Computed values

| crystal | case | theory | remark | result |
|---|---|---|---|---|
| H/Si(100)-(2×1) (1 H on each dimer atom) | ordered monolayer of the alkene C14H28 (Si-H* + R-CH=CH2 → Si-CH2CH2R*, R = dodecyl), Γ = 3.38 molecules nm⁻², 2/cell | rev-vdW-DF2 | this kind of calculation missed its lab check; such tilts were far too large | mean tilt of the tails from the surface normal 56 degrees |
| gaseous InMe2(NEtMe) | name: (ethylmethylamido)dimethylindium | ωB97X-D3(BJ) | - | In-C distance (center to ligand) 2.139 Å; In-N distance 2.025 Å; C-In-C angle 133 degrees; smallest C-In-N angle 113 degrees; largest C-In-N angle 114 degrees |